{"formula": "S solute at the Σ9 (221)[1-10] STGB in fcc Ir", "case": "number of solute atoms per unit GB area = 1.13 nm⁻²", "xc": "PBEsol", "remark": "the same calculation in r2SCAN missed its lab check", "minimum segregation energy over all sites, relative to the most stable bulk Ir site (negative if bound) [eV]": -1.48}